Computed values

We ran hybrid DFT (HSE06) on tetragonal Ba<sub>2</sub>TiSnO<sub>6</sub> in P4/mmm, #123 and found that its computed smallest direct gap is 3.509 eV.
When monoclinic WMoO<sub>6</sub> in P2<sub>1</sub>/m, #11 (+3% biaxial strain in the (001) plane, other dimensions held) is calculated with DFT (PBE) (remark: doubtful), the energy relative to the unstrained cell is 27.95 meV/atom.
When orthorhombic Y<sub>3</sub>MnB<sub>7</sub> in Cmcm, #63 is calculated with DFT (PBE), the magnetic moment is 0.0 μB/atom.
When Y3Ni6Si2 in Im-3m (+2.4% uniaxial strain along [111]) is calculated with DFT (PBEsol) (remark: doubtful: the average over energy may be far from the value at the Fermi level itself, and can even change the other way), the density of states within about 0.4 eV of the Fermi level is 0.785 states/eV per atom.